compound & space group & case & theory & remark & result \\
\hline
CuAu-type NaBi & - & (110)-oriented surface, 7.2 Å film & r2SCAN+rVV10 & - & DOS within ~0.2 eV of EF 0.892 states/eV per atom \\
IrRhPd2 & C2/m & - & DFT-PBEsol & - & DOS within ~0.2 eV of EF 1.468 states/eV per atom; Fermi velocity averaged over the Fermi surface 3.419 10⁵ m/s \\
manganese(II) oxide (MnO) & - & slab cut parallel to the (001) plane, about 11 Å thick & DFT-PBEsol & not the ground state & DOS within ~0.2 eV of EF 0.431 states/eV per atom; spin polarization P close to the Fermi level 23.95 %; max. atomic spin moment ms 4.286 μB \\
trigonal HfSeTe & P3m1, No. 156 & nanosheet, 2 layers & DFT (LDA) & - & DOS within ~0.2 eV of EF 0.235 states/eV per atom \\
trigonal TaSi2C2Sn & P3m1, No. 156 & - & DFT-r2SCAN & - & DOS within ~0.2 eV of EF 0.508 states/eV per atom \\
rhombohedral Mg5Au & R32, No. 155 & (10-10)-oriented surface, 7.7 Å film & DFT-r2SCAN & - & DOS within ~0.2 eV of EF 0.442 states/eV per atom \\
rhombohedral TaHgS2 & R-3m, No. 166 & (11-20)-oriented surface, 6.6 Å film & DFT-PBEsol & - & DOS within ~0.2 eV of EF 0.412 states/eV per atom \\
tetragonal TaVWSi6 & I4mm, No. 107 & (110)-oriented surface, 4.5 Å film & DFT-PBEsol & - & DOS within ~0.2 eV of EF 0.663 states/eV per atom \\
tetragonal Ti3CN2 & I4/mmm, No. 139 & - & DFT-PBE & - & DOS within ~0.2 eV of EF 0.344 states/eV per atom \\
orthorhombic TiVCo2Si2 & Pmn2_1, No. 31 & (100)-oriented surface, 3.6 Å film & DFT (LDA) & - & DOS within ~0.2 eV of EF 1.133 states/eV per atom \\
Au2Al & - & slab cut parallel to the (001) plane, about 9 Å thick, with In for the outermost Au & DFT-PBEsol & doubtful & DOS within ~0.2 eV of EF 0.418 states/eV per atom \\
HfWO4 & Cmmm & (100) surface, 10.1 Å film & DFT-r2SCAN & - & DOS within ~0.2 eV of EF 0.453 states/eV per atom \\
CsCl-type LiPb & - & (110)-oriented surface, 12.6 Å film & DFT-r2SCAN & doubtful & DOS within ~0.2 eV of EF 0.253 states/eV per atom \\
trigonal ZrSeTe & P3m1, No. 156 & nanosheet, 3 layers & DFT (LDA) & - & DOS within ~0.2 eV of EF 0.264 states/eV per atom \\
MnAu2Al & Fm-3m & - & DFT-PBE & - & DOS within ~0.2 eV of EF 0.405 states/eV per atom; Fermi velocity averaged over the Fermi surface 8.015 10⁵ m/s; spin polarization P close to the Fermi level -27.00 %; max. atomic spin moment ms 3.691 μB \\
L12 MgAg3 & - & (111)-oriented surface, 9.4 Å film & DFT-PBEsol & doubtful & DOS within ~0.2 eV of EF 0.479 states/eV per atom \\
ordered W0.5Mo0.5Si2 & - & slab cut parallel to the (010) plane, about 8 Å thick ({001} on the underlying tetragonal axes), with As for the outermost Si & SCAN & doubtful & DOS within ~0.2 eV of EF 0.741 states/eV per atom \\
tetragonal diiron arsenide & - & (100)-oriented surface, 3.7 Å film & DFT (LDA) & - & DOS within ~0.2 eV of EF 0.915 states/eV per atom; spin polarization P close to the Fermi level -43.11 %; max. atomic spin moment ms 2.454 μB \\
Ta2C & - & (11-20) film, about 8 Å thick, with Hf for the outermost Ta & DFT (LDA) & - & DOS within ~0.2 eV of EF 0.899 states/eV per atom \\
fluorite-type LuH2 & Fm-3m & - & DFT-r2SCAN & - & DOS within ~0.2 eV of EF 0.178 states/eV per atom; Fermi velocity averaged over the Fermi surface 7.746 10⁵ m/s \\
CsCl-type ScRu & - & (110)-oriented surface, 9.0 Å film & LDA (VWN) & - & DOS within ~0.2 eV of EF 0.979 states/eV per atom \\
tetragonal Ti2PtZn & P4mm, No. 99 & - & DFT-PBE & - & DOS within ~0.2 eV of EF 0.620 states/eV per atom; Fermi velocity averaged over the Fermi surface 3.196 10⁵ m/s \\
hcp Al & P63/mmc & (11-20) surface, 5.7 Å film & DFT (LDA) & - & DOS within ~0.2 eV of EF 0.457 states/eV per atom \\
monoclinic ordered W0.6Mo0.4 & C2/m, No. 12 & (100)-oriented surface, 19.5 Å film & DFT-PBEsol & - & DOS within ~0.2 eV of EF 0.651 states/eV per atom \\